Calculations on a Cl atom (bonded to 3 Au of the surface) of the adsorbed product of the step TiCl4 → TiCl3* + Cl* on bare Au(111) surface (adsorbed at an areal density of 0.86/nm²) with r2SCAN on r2SCAN+rVV10 geometries (remark: the real surface's full reconstruction is left out; the product may have lower forms) yield a Bader charge of Cl (ground state) of -0.42 e, a Bader charge of Cl (with the core hole, counting its charge) of 0.02 e and an adsorbate's gain of Bader electrons with the core hole (which overstates the charge transfer) of 0.60.
Calculations on hexagonal wurtzite CdS (P6₃mc) containing 2.8×10²⁰ Br per cm³ on S sites, 1.39% of them (regular array of uncharged dopant atoms, r2SCAN+rVV10-optimized cell of the undoped host, spin-orbit effects omitted) with LAK on r2SCAN geometries (remark: not checked against measurements) yield a Fermi level above the conduction band edge (undoped host with as many electrons in rigid bands) of 0.625 eV and a density of states at the Fermi level (undoped host with as many electrons in rigid bands) of 8.5e+20 per eV per cm³.
Calculations on a Zn atom (bonded to 4 O; 3.70 Å from the defect) at an O vacancy holding one H (charge +1; as H on metal; the missing O was bonded to 1 In and 3 Zn; nearest metals Zn at 1.8 Å, In at 2.1 Å, Zn at 2.5 Å, Zn at 2.6 Å and Zn at 2.9 Å) in amorphous In-Zn oxide (In:Zn = 1:3) with DFT (r2SCAN) (remark: such values missed their lab check; a learned potential made the glass) yield a quadrupole coupling C_Q of ⁶⁷Zn of -22.9 MHz and a field-gradient asymmetry η of 0.88.
With RPBE on rescaled rev-vdW-DF2 geometries, we obtain for Ir in place of one Si atom 5.0 Å below the Si/Ti-terminated TiSi(210) surface (axes b < c < a) (remark: the same calculation in rev-vdW-DF2 missed its lab check on pure metals) a substitution energy (Ir taken from solid Ir, Si returned to solid Si) of 0.63 eV.
With rev-vdW-DF2//r2SCAN+rVV10, we obtain for the reaction Hf(CF3COO)3* + F* + CF3COOH(g) → Hf(CF3COO)4* + HF(g) at a top Hf atom (originally bonded to 6 F) on HfF4(100) (1.52 nm² cell) (remark: not checked against measurements; a state may be metastable) a reaction energy of the ligand's uptake of 1.00 eV.
With ωB97X-D3(BJ), we obtain for the transition state of the gas-phase abstraction Ru(cod)(CO)3 + Cl → Ru(cyclo[CH2CH2CHCHCH2CHCHCH])(CO)3 + HCl (doublet path; cod: 1,5-cyclooctadiene) a C-H distance (breaking bond) of 1.38 Å, a C-H Mayer bond order (breaking bond) of 0.42, a Cl-H distance (forming bond) of 1.56 Å and a Cl-H Mayer bond order (forming bond) of 0.51.
Calculations on the vacancy-N pair (V_Mg–N_O) in magnesium oxide (net charge 0, electron spin 1/2, roughly Cs local symmetry) with r2SCAN on HSE06 geometries (remark: this charge is never the stable one) yield a net spin on all the Mg atoms of 0.04 electrons, a net spin on all the N atoms of 0.69 electrons and a net spin on all the O atoms of 0.27 electrons.
With HISS, we obtain for Cu replacing Y (Cu_Y) in cubic yttrium oxide (on Y bonded to 6 O at 2.28 Å on average, magnetization 2 μB per cell at charge 0 and 1 μB per cell at charge -1, not the lowest-energy form at charge -1) (remark: the host also self-traps holes; such values missed their lab check) an emission width at 0 K (hole capture at charge -1) of 0.46 eV.